{"formula": "Cd2ClP", "sg": "R3m", "case": "S_Cl, +2.4% biaxial strain in the (0001) plane (indexed on the ordered cell), 1 in 7", "xc": "PET-OMAD-S (machine-learned potential)", "substitution energy [eV]": 0.17}
{"formula": "NbO5Ta", "sg": "Pm", "case": "Cl_O (next to 2 Ta), substituted fraction x = 1/20", "xc": "DFT (LDA)", "remark": "doubtful: it includes the strain energy of another functional's geometry", "substitution energy [eV]": 3.10}
{"formula": "ordered Hf0.25Ti0.75N", "sg": "C2/m", "xc": "DFT-PBE", "electronic DOS in a window of about ±0.4 eV centered on the Fermi energy [states/eV per atom]": 0.405}
{"formula": "SnO2 (tin dioxide)", "sg": "P3121", "case": "(0001) surface, 10.4 Å thin film", "measured": "SnO2 (P42/mnm): electron affinity 4.8 eV", "xc": "PBE0@PBE", "electron affinity χ [eV]": 5.01}
{"formula": "GaIn2PSb2 (010)", "sg": "Imm2", "case": "6.7 Å thin film", "xc": "DFT-PBE", "E_vac − E_F [eV]": 4.62}
{"formula": "Zr3Si3N8", "sg": "R3", "case": "Ge substituting for N (next to 3 Zr), 1 in 16", "xc": "B3LYP", "remark": "doubtful", "computed largest spacing between adjacent energy levels near the Fermi level [eV]": 1.065}
{"formula": "Pb7S5Te2", "sg": "P-1", "case": "Li substituting for Pb (next to 5 S and 1 Te), 1 in 14", "xc": "WC", "remark": "doubtful: it includes the strain energy of another functional's geometry", "substitution energy [eV]": -0.40}
{"formula": "InGaN2", "sg": "R3m", "case": "Pb substituting for Ga, 1 in 7", "xc": "DFT-PBE", "substitution energy [eV]": 2.56}
{"formula": "BaO6PbSrTi", "sg": "Cm", "xc": "revPBE", "formation energy from the elements [eV/atom]": -2.22}
{"formula": "In2CTe", "sg": "R3m", "xc": "DFT-PBE", "remark": "without LO-TO splitting", "ω_max(Γ) [1/cm]": 481}
{"formula": "Mg3Sb2", "sg": "P-3m1", "case": "neutral Sb vacancy, 30-atom cell", "xc": "B3LYP", "maximum site-projected spin moment [μ_B]": 0.022}
{"formula": "CuNb (11-20)", "sg": "P63/mmc", "case": "8.0 Å thin film", "xc": "RPBE", "remark": "doubtful: it includes the strain energy of another functional's geometry", "surface energy γ [J/m2]": 0.91}
{"formula": "Ti2C (dititanium carbide)", "sg": "Fd-3m", "case": "O_i (q = 0), 24-atom supercell", "xc": "DFT-PBE", "electronic DOS in a window of about ±0.4 eV centered on the Fermi energy [states/eV per atom]": 0.521}
{"formula": "Mg2SSe", "sg": "P3m1", "case": "(11-20) surface, 10.3 Å film", "xc": "DFT-HSE06", "electron affinity χ [eV]": 3.00}
{"formula": "BiO2TeY (100)", "sg": "I4mm", "case": "5.8 Å thin film", "xc": "MACE-MPA-0 (machine-learned potential)", "surface energy γ [J/m2]": 0.81}
{"formula": "FeSi-type rhodium germanide", "xc": "DFT-PBEsol", "remark": "doubtful", "electronic DOS in a window of about ±0.2 eV centered on the Fermi energy [states/eV per atom]": 0.213}